## romarchite (tin(II) oxide), Na interstitial (Naᵢ), using elemental reference phases for the atomic chemical potentials
r2SCAN+rVV10 with HSE06 band edges results
remark: an unsure finite-size correction; a lower state may be missing; not checked against measurements
defect formation energy E^f for a mid-gap Fermi level: 0.96 eV
ground-state defect charge for EF − EV = Eg/2: 1 e

## gaseous ZnEt(iPr), name: ethyl(isopropyl)zinc
binary-encounter-Bethe (BEB) theory on Hartree-Fock orbitals with an ωB97M-V threshold results
remark: not checked against measurements
Maxwellian EII rate coefficient at kT_e = 2 eV: 5e-16 m³/s
Maxwellian EII rate coefficient at kT_e = 3 eV: 3.6e-15 m³/s
Maxwellian EII rate coefficient at kT_e = 5 eV: 2.2e-14 m³/s
Maxwellian EII rate coefficient at kT_e = 10 eV: 1.2e-13 m³/s

## α-PbO₂-type TiO₂ supercell (16 formula units) containing 2 Ga on the Ti sublattice and 1 oxygen vacancy, lowest-energy configuration found, zero stress, space group P1
HSE06 on r2SCAN+rVV10 geometries results
remark: not checked against measurements; the α-PbO2-type cell's phonons weren't tested
calculated band gap: 4.10 eV

## gaseous Al(OiPr)2, name: diisopropoxoaluminium
ωB97M-V//ωB97X-D3(BJ) results
remark: not checked against measurements
first vertical ionization energy: 7.70 eV
adiabatic IP (cation undergoes rearrangement): 6.35 eV
vertical electron affinity: 1.15 eV
AEA: 1.67 eV
VDE of the anion: 2.06 eV

## the reaction Hf(N(CH3)2)2(NH3)* → Hf(N(CH3)2)(NH3)* + N(CH3)2* on Hf/N-terminated HfN(100)
rev-vdW-DF2 results
remark: this method puts whole depositions too far uphill; the program warned about an electronic state
ΔE_rxn (species adsorbed separately): 1.14 eV

## Ru₂Si [#62], off-center C on Si's site
DFT-PBEsol results
remark: not checked against measurements
defect formation energy relative to the lowest-energy C site at the Ru-rich limit where a native defect becomes spontaneous: 0.28 eV
defect formation energy relative to the lowest-energy C site at the Si-rich limit where a native defect becomes spontaneous: 1.64 eV
relative formation energy of C (most stable site = 0) at chemical potentials midway between the two limits: 0.96 eV

## reaction Ir(MeCp)(chd)(g) + 12 (CH3)2NNH2(g) → Ir(s) + 12 CH3NCH2(g) + 12 HCN(g) + 39/2 H2(g), chd: 1,3-cyclohexadiene
RPBE//rev-vdW-DF2 results
remark: this method missed its lab check, putting depositions too far uphill
reaction energy (electronic): 16.26 eV
reaction free energy at 200 °C with each gas at 1 bar: -10.81 eV
reaction free energy at 300 °C with each gas at 1 bar: -15.26 eV
reaction free energy at 400 °C with each gas at 1 bar: -19.77 eV

## amorphous oxide with a metal composition of In:Ga:Zn = 3:1:1, In atom (bonded to 5 O at 2.09 to 2.24 Å), defect-free, melt-quenched sample 2
HSE06 on r2SCAN geometries results
remark: such values missed their lab check, which had only other elements; a learned potential made the glass
¹¹⁵In C_Q: 281 MHz

## the reaction RuO3(OH)* → RuO4* + H* on Ru(10-11)
harmonic transition-state theory on r2SCAN+rVV10//rev-vdW-DF2 results
remark: the same calculation in rev-vdW-DF2 missed its lab check on barriers; a bond is so stretched that an adsorbate may be little more than its pieces; the barrier may be far too high, as the path may not begin at the reactant's lowest pose
log10 of the forward rate coefficient in s⁻¹ at 200 °C: 0.1
log10 of the forward rate coefficient in s⁻¹ at 300 °C: 2.4
log10 of the forward rate coefficient in s⁻¹ at 400 °C: 4.1

## amorphous oxide with a metal composition of In:Ga:Zn = 4:2:3, O atom (bonded to 1 In, 1 Ga and 2 Zn; 2.83 Å from the defect) at an O vacancy (charge +2; the missing O was bonded to 4 In; nearest metals In at 2.3 Å, In at 2.3 Å, In at 2.6 Å, In at 2.6 Å and In at 3.3 Å)
DFT (r2SCAN) results
remark: such values missed their lab check; a learned potential made the glass
¹⁷O quadrupole coupling C_Q (eQV_zz/h): -3.32 MHz
EFG asymmetry parameter η: 0.52

## magnesium monoxide, As interstitial (Asᵢ), defect charge +3, conc. 1E20 cm-3, temp. 300 K, relaxation-time approx., w/o free-carrier scattering
PBEsol (partly with r2SCAN force constants) + T-matrix and Boltzmann transport results
remark: the same calculation in r2SCAN missed its lab check on dopants that give free carriers; the defect's scattering is probably a little low
phonon frequency at 50% cumulative lattice thermal conductivity: 5.6 THz
phonon mean free path (MFP) at which cumulative κ reaches 50% of the total: 18 nm

## monoclinic HfO2 [P21/c], interstitial Pd
r2SCAN with HSE06 band edges results
remark: a lower state may be missing; a charge may not be stable
E_ZPL (hole capture, initial charge +1): 2.95 eV
Franck–Condon shift for hole capture at charge +1: 1.32 eV
mean phonon energy Eph for capture of a hole by the +1 charge state: 54 meV
lower limit on the Huang–Rhys factor for hole capture by a center of charge +1: 24.6
classical barrier for nonradiative hole capture in charge state +1: 0.51 eV
full width at half maximum of the emission band at room temperature for hole capture at charge +1: 0.71 eV

## bare Mo(110), reaction MoO2Br2 → MoOBr2* + O*, 1.12 nm² cell
rev-vdW-DF2//r2SCAN+rVV10 results
remark: r2SCAN+rVV10 missed its lab check on barriers; a higher saddle may lie on the way; a structure isn't fully relaxed; an unconfirmed saddle
transition-state level, with the zero of energy at the separated reactants: -5.00 eV

## amorphous InGaZnO4, Ga atom (bonded to 5 O; 3.77 Å from the defect) at an O vacancy holding one H (charge +1; as H on metal; the missing O was bonded to 1 In and 3 Zn; nearest metals Zn at 1.9 Å, Zn at 2.0 Å, In at 2.0 Å, Zn at 2.8 Å and Zn at 3.3 Å)
LAK on r2SCAN geometries results
remark: such values missed their lab check; a learned potential made the glass; includes a lasting rearrangement of the glass
⁷¹Ga quadrupolar coupling constant C_Q: -3.3 MHz

## substitutional B atom in the top layer of Cu(111)
rev-vdW-DF2 results
vertical offset of B above the highest atoms of the clean substrate: -0.43 Å
shift of B from its lattice site: 0.60 Å
B–Cu nearest-neighbour distance: 2.13 Å
B Bader charge: -0.25 e
maximal displacement magnitude among host atoms: 0.25 Å

## otherwise H-covered GaN(0001), reaction NH2* + H* → NH3(g) (recombinative desorption) at two neighbouring top atoms (Al-NH2 and Ga-H), H on three top atoms in four, 1.05 nm² cell
transition-state theory on RPBE//r2SCAN+rVV10 results
remark: r2SCAN+rVV10 missed its lab check on barriers; the products lie above the transition state
log10 of the rate constant in s⁻¹ at 700 °C: 6.3
log10 of the rate constant in s⁻¹ at 900 °C: 7.4
log10 of the rate constant in s⁻¹ at 1100 °C: 8.2